With PET-OMat-S+D3(BJ) (machine-learned potential), we obtain for rhombohedral KNbO3 (R3m) (+1.6% biaxial strain in the (11-20) plane) a strain energy of 4.485 meV atom⁻¹ and a mean in-plane stress σ∥ (positive = tensile) of 3.246 GPa.
With DFT-PBEsol, we obtain for In2Al2NP3 (Pmm2) (-1.5% uniaxial deformation along [010]) a lowest optical-branch frequency at the BZ center (negative for an imaginary mode) of 64.31 cm-1.